Simulation summary

HSE06 (relaxed in HSE06) gives V_O in amorphous In-Zn-O (In:Zn = 1:2 at. ratio) (E_F at the CBM, referenced to ½O2) (remark: a learned potential made the glass; not checked against measurements) a sample-to-sample standard deviation of E_form at the most favourable site, charge state +2 of 0.24 eV. DFT-r2SCAN gives interstitial hydrogen in amorphous indium germanium oxide (In:Ge = 5:1) (E_F at the CBM, referenced to ½H2) (remark: a learned potential made the glass; not checked against measurements) a sample-to-sample standard deviation of E_form at the most favourable site, charge state +1 of 0.26 eV and an inter-sample SD of ΔE_f at the energetically preferred site in the -1 charge state (only the hydride included in the -1 state) of 0.16 eV.